Calculated properties

| Formula | Symmetry | Case | Functional | Remark | Result |
|---|---|---|---|---|---|
| removal of one bromine atom from an isolated MgBr2 molecule to leave MgBr | - | - | B2GP-PLYP-D3(BJ)//ωB97X-D3(BJ) | not checked against measurements | bond dissociation energy at 0 K 4.03 eV |
| F at the coincidence interface of Mo(110) with N-terminated TiN(111) | - | one solute atom per 0.98 nm², matched at 14:13 surface cells, rotated by 0.8°, TiN strained by 0.2% and -2.7% | DFT (PBEsol) | the same calculation in r2SCAN missed its lab check; an idealized interface, with no sites tried inside the TiN; the fracture surfaces are metastable | Rice-Wang change in the work of separation per solute atom (negative if embrittling) (solute on the TiN fracture surface) -2.70 eV |
| amorphous InGaZnO4 | - | O atom (neighbours Ga at 1.84 Å (which has 4 O), Zn at 1.93 Å (4 O), Zn at 2.05 Å (4 O), Zn at 2.27 Å (6 O)), defect-free, quenched sample 7, 1 eV broadening, energy scale calibrated to ZnO's measured peak | LAK with a full core hole on r2SCAN geometries | such values missed their lab check; a learned potential made the glass | onset of the O K-edge absorption (where the cross-section reaches 0.25 Mb) 532.38 eV; centroid of the O K-edge absorption (over 528 to 548 eV) 538.64 eV; peak energy of the O K-edge absorption (1st of 3 peaks) 535.0 eV; peak energy of the O K-edge absorption (2nd of 3 peaks) 537.0 eV; peak energy of the O K-edge absorption (3rd of 3 peaks) 541.3 eV |
| gas-phase dissociative electron attachment e⁻ + ZnCl(OiPr) → ZnCl + OiPr⁻ | - | - | ωB97M-V//ωB97X-D3(BJ) | not checked against measurements | thermochemical threshold energy at 0 K 1.85 eV |
| SiO2(101) (α-cristobalite, 4.9 single silanols/nm²) | - | band of the O-H stretch of OH bonded to Ru and Si (one mode per cell) at the reacting site after the step O-H* + Ru(EtCp)(dmpd) → O-Ru(EtCp)* + Hdmpd (dmpd = 2,4-dimethylpentadienyl), cell covering 1.6 square nanometres | DFT (PBEsol) | such values missed their lab check in r2SCAN+rVV10; the product may have lower forms | harmonic wavenumber 3694 cm-1 |
| rutile tin dioxide | P42/mnm | substitutional scandium on the tin site | DD-RSH-CAM | a lower state may be missing; this method missed its lab check on levels | emission width at 300 K (electron capture at charge 0) 0.72 eV |
| amorphous oxide with a metal composition of In:Ga:Zn = 1:1:2 | - | O atom (bonded to 2 In and 2 Zn; 2.65 Å from the defect) at interstitial H (charge -1; as H on metal; nearest metals Zn at 1.7 Å, Zn at 1.7 Å, Ga at 2.5 Å, Zn at 3.0 Å and Ga at 3.2 Å) | DFT (r2SCAN) | such values missed their lab check; a learned potential made the glass; usually not the lowest form at this charge; the sign means little, as η is near 1 | quadrupole coupling C_Q of ¹⁷O 2.15 MHz; field-gradient asymmetry η 0.91 |
| complex of Mo-site vanadium and a neighboring hydrogen adatom in freestanding single-layer 2H-MoTe2 | - | - | dielectric-dependent range-separated hybrid r2SCAN | the same atoms are lower as another defect; its spin or shape changed in this method; such values missed their lab check | transition level above valence band (+1/0) 0.12 eV; transition level below conduction band (+1/0) 1.78 eV; transition level relative to the vacuum level (+1/0) -5.28 eV; transition level above valence band (0/-1) 1.61 eV; transition level below conduction band (0/-1) 0.29 eV; transition level relative to the vacuum level (0/-1) -3.79 eV |
| amorphous SiCN:H with a hydrogen content of 21 at.% (simulation cell Si46N32C26H28) | - | one He atom, one cell's bottleneck, 9 Si/4 C/5 N ring, center 1.49 Å from nearest pristine-glass atom, min. contact 1.72 Å (He–H) | transition-state theory on r2SCAN+rVV10 | not checked against measurements; the glass is a bond-switching model; uncertain by an order of magnitude or more; a real film may be far more permeable | log10 of the permeability in mol/(m s Pa) (that cell's, dilute gas, 25 °C) -24.6; log10 of the permeability in mol/(m s Pa) (that cell's, dilute gas, 200 °C) -20.4; log10 of the permeability in mol/(m s Pa) (that cell's, dilute gas, 400 °C) -18.3 |
| Ru(0001), with a quarter layer of O in hcp hollows (2×2) | - | intact adsorbed TaF5, coverage 0.99 per nm² | r2SCAN on r2SCAN+rVV10 geometries | - | work function with the adsorbate 5.89 eV |
| isolated Cu adatom on one Ru layer pseudomorphic with Ta(110) | - | - | transition-state theory on r2SCAN+rVV10 | not checked against measurements; the slab's magnetism may be an artefact; the clean slab's structure differs between functionals; the added element's arrangement is assumed; the prefactor is assumed, and may be tenfold off | rate per path of hopping in the easiest direction (25 °C) 39 s⁻¹; rate per path of hopping in the easiest direction (100 °C) 8600 s⁻¹; rate per path of hopping in the easiest direction (250 °C) 4.5e+06 s⁻¹; rate per path of hopping in the easiest direction (400 °C) 1.5e+08 s⁻¹ |
| the aqueous equilibrium [Ga(C6H4O2)(H2O)4]⁺ ⇌ [Ga(C6H4O2)(OH)(H2O)3] + H⁺ | - | ligand, in any protonation state: catecholate | LC-ωPBE-D3(BJ)/SMD//B3LYP-D4 with no outer waters and a literature proton hydration energy | the same calculation in ωB97M-V/SMD missed its lab check; the method's mean absolute error on like measurements is 4.1 log units | pKa at 25 °C 3.0 |